Within r2SCAN+rVV10, Sr2CaPbSe4 [P2/m] is found to have a m$_e$* of 0.45 m_0.
TiMnTe$_4$ [P2/m] was studied in r2SCAN+rVV10, where its magnitude of the Ti quadrupole coupling constant equals 13.0 MHz and its highest Ti NQR frequency equals 2.67 MHz.